Calculated properties

W diffusion along the (10-13)[1-210] symmetric tilt grain boundary in hcp Ru by DFT (PBEsol) (remark: the same calculation in r2SCAN missed its lab check) => activation energy for migration of the W–vacancy pair on Ru sites along [1-210] 1.34 eV, activation energy for migration of the W–vacancy pair on Ru sites along [30-3-2] 3.09 eV